DFT results

Zn on one Si site 5.1 Å below the Si-terminated C49-TiSi2(021) surface, a shortest, c intermediate, b longest axis by RPBE on rescaled rev-vdW-DF2 geometries (remark: the same calculation in rev-vdW-DF2 missed its lab check on pure metals; the real surface would probably be partly covered by its own adatoms) => substitutional energy of Zn at the Si site (μ_Zn and μ_Si from the pure solids) 0.54 eV